Calculated properties

With r2SCAN+rVV10, we obtain for Fe7Rh [#166] a density of states within about 0.4 eV of the Fermi level of 0.645 states/eV per atom, a spin polarisation near the Fermi level of -52.10 % and a largest spin moment on one atom of 2.892 μB.
With rev-vdW-DF2, we obtain for HfWSi [Pnma] a density of states within about 0.4 eV of the Fermi level of 0.398 states/eV per atom.
Calculations on a substitutional Sb impurity at the Sc site (SbSc) (8-fold site) in Ge3Sc5 [#193] (1 in 20) with HSE06 yield a density of states within about 0.4 eV of the Fermi level of 0.427 states/eV per atom.
Calculations on a neutral Au-on-Ag antisite in La3Au2Ag3 [P-62m] (24-atom cell) with AM05 yield a density of states within about 0.4 eV of the Fermi level of 0.749 states/eV per atom.
With r2SCAN-L, we obtain for Ga6LaSc [#123] a density of states within about 0.4 eV of the Fermi level of 0.439 states/eV per atom.
With r2SCAN+rVV10, we obtain for C5GeSi6 [#6] a density of states within about 0.4 eV of the Fermi level of 0.074 states/eV per atom.
With HSE06, we obtain for a neutral Nb vacancy (site 1 of 2) in Ta2Nb4C3N3 [P-3m1] (48-atom cell) a density of states within about 0.4 eV of the Fermi level of 0.237 states/eV per atom.
With HISS, we obtain for a neutral Au interstitial (Au_i) in AuBr2Se6 [#2] (27-atom cell) (remark: doubtful: the average over energy may be far from the value at the Fermi level itself, and can even change the other way) a density of states within about 0.4 eV of the Fermi level of 0.204 states/eV per atom.
With LDA, we obtain for AuBiMgTe3 [#11] a density of states within about 0.4 eV of the Fermi level of 0.252 states/eV per atom.
Calculations on Al3GaSc12 [#123] with PBEsol yield a density of states within about 0.4 eV of the Fermi level of 1.278 states/eV per atom.
Calculations on Ta substituting for Pt in PtIn2 [Fm-3m] (1 in 8) with HSE06 yield a density of states within about 0.4 eV of the Fermi level of 0.373 states/eV per atom.
Calculations on a neutral Zn vacancy (5-fold site) in La2AgZn3Ga4 [P-4m2] (30-atom cell) with HSE06 yield a density of states within about 0.4 eV of the Fermi level of 0.359 states/eV per atom.
Calculations on BaNi3Zn2 [#191] with PBEsol yield a density of states within about 0.4 eV of the Fermi level of 0.509 states/eV per atom.
With PBEsol, we obtain for Au2Ge2Np [#69] (remark: not the ground state) a density of states within about 0.4 eV of the Fermi level of 1.593 states/eV per atom, a spin polarisation near the Fermi level of 82.70 % and a largest spin moment on one atom of 3.881 μB.
With HSE06, we obtain for Au3Pd3Sc [#148] a density of states within about 0.4 eV of the Fermi level of 0.353 states/eV per atom.
With vdW-DF2, we obtain for Cd substituting for Zr in β-ZrSi [Cmcm] (25% Cd) a density of states within about 0.4 eV of the Fermi level of 0.508 states/eV per atom.